## Ni3Cu (11-20) in R-3m, 6.2 Å thick
HSE06 results
remark: doubtful
vacuum work function: 4.2 eV

## CeSbTe in P4/nmm
WC results
total magnetic moment per atom: 0.2 μ_B/atom

## In2Al4P3As3 in P3m1, germanium-for-indium substitution (Ge_In) (next to 3 As and 1 P), on 1 of 8 sublattice sites
r²SCAN+D3(BJ)-ATM results
substitution energy: 1.3 eV

## SrPt2As2 in P21/c
mBEEF results
remark: doubtful: it includes the strain energy of another functional's geometry
formation energy from the elements: -0.9 eV per atom

## Sr3NiAl3Ge2 in P31m, neutral missing germanium atom (v_Ge), 27 atoms per supercell
PBEsol results
average DOS within approximately ±0.4 eV of the Fermi level: 0.441 states/eV per atom

## SrMg2PtGe in I4mm, neutral Pt interstitial, 25-atom cell, from the pure elements
optB86b-vdW results
remark: doubtful: it includes the strain energy of another functional's geometry
defect formation energy: 0.2 eV

## 9R-BaRuO3 in R-3m, F substituting for O (site 2 of 2), 1 in 18
r2SCAN results
average DOS within approximately ±0.4 eV of the Fermi level: 0.544 states/eV per atom

## BaInP in Pnma
SevenNet-0 (machine-learned potential) results
compression modulus: 34 GPa

## La6NSe3S2 (010) in C2/m, 6.1 Å thick
r²SCAN+D4+SOC results
remark: doubtful: it includes the strain energy of another functional's geometry
surface energy per unit area: 1.0 J m-2

## Cu2GeS3 in Imm2, As substituting for Ge, 1 in 5
HSE06 results
average DOS within approximately ±0.4 eV of the Fermi level: 0.226 states/eV per atom

## Co4NiIn5 in P4/mmm, (110) surface, 8.7 Å film
MACE-MPA-0 (machine-learned potential) results
surface energy per unit area: 1.1 J m-2

## RhCo4 in I4/mmm
PBEsol results
total magnetic moment per atom: 1.4 μ_B/atom

## ordered CuInSi0.5Ge0.5Se4 in C2
SOGGA11-X results
remark: doubtful: it includes the strain energy of another functional's geometry
alloy formation enthalpy from the I-4 parent compounds CuInSiSe4 and CuInGeSe4: 0.370 meV/atom

## Na8SbSe7 in Cm, middle pair
r2SCAN results
remark: doubtful
pair interaction energy E_int (negative values indicate attraction): -0.702 eV

## TiNbMnRu in F-43m, (110) surface, 6.5 Å film
LDA results
vacuum work function: 4.7 eV

## PdCu5Zn6 (010) in Cmmm, 17.2 Å thick
HSE06 results
remark: doubtful: it includes the strain energy of another functional's geometry
surface energy per unit area: 1.3 J m-2